Simulation summary

| crystal | symmetry | functional | energy spacing of the two uppermost valence bands [eV] |
|---|---|---|---|
| monoclinic Bi2W3O10(TeO3)2 | C2/c, monoclinic | r²SCAN | 0.00 |
| C9H16O3 | P21 | r2SCAN+rVV10 | 0.00 |